crystal  space group  method  result
Mn$_5$O$_8$Zn$_3$  R$\bar{3}$m  r²SCAN+U  calculated direct gap E$_g$^dir 1.02 eV
vanadium dioxide  Pmma  r²SCAN+U  calculated direct gap E$_g$^dir 0.70 eV
BiFr$_5$H$_2$  I4/mcm  HSE06 hybrid DFT  calculated direct gap E$_g$^dir 0.66 eV
F$_6$GePd  Fm$\bar{3}$m  HSE06 hybrid DFT  calculated direct gap E$_g$^dir 3.82 eV; ρ$_{calc}$ 3.90 g/cc; formation energy ΔE$_{cp}$ relative to the most competing phases 24 meV per atom
AlCOSc  R$\bar{3}$m  HSE06 hybrid DFT  calculated direct gap E$_g$^dir 2.42 eV
BaO$_4$SrZr  Cm  r2SCAN meta-GGA  calculated direct gap E$_g$^dir 4.14 eV
F$_6$Fr$_2$RbSc  Fm$\bar{3}$m  HSE06 hybrid DFT  calculated direct gap E$_g$^dir 8.41 eV
Mo$_2$O$_7$Zn  C2/c  HSE06 hybrid DFT  calculated direct gap E$_g$^dir 3.88 eV
YReNSeF2  P-1  r²SCAN+rVV10  calculated direct gap E$_g$^dir 1.59 eV
CoHMnNiO$_6$  Pmn2$_1$  HSE06 hybrid DFT  calculated direct gap E$_g$^dir 1.82 eV
LiCaP  P4/nmm  r2SCAN meta-GGA  calculated direct gap E$_g$^dir 1.46 eV
GaO$_8$TaTi$_2$  P2/m  r²SCANh  calculated direct gap E$_g$^dir 3.54 eV; calculated band gap with SOC 3.54 eV; formation energy ΔE$_{cp}$ relative to the most competing phases 23 meV per atom
LaO$_6$TaTc  C2/m  HSE06 hybrid DFT  calculated direct gap E$_g$^dir 2.94 eV
N$_6$ScTa$_3$  P6$_3$22  r2SCAN meta-GGA  calculated direct gap E$_g$^dir 1.20 eV
Zr6CO8Se2  P-3m1  HSE06 hybrid DFT  calculated direct gap E$_g$^dir 1.54 eV; calculated band gap with SOC 1.21 eV
IrO$_4$Sc  I4$_1$md  HSE06 hybrid DFT  calculated direct gap E$_g$^dir 1.34 eV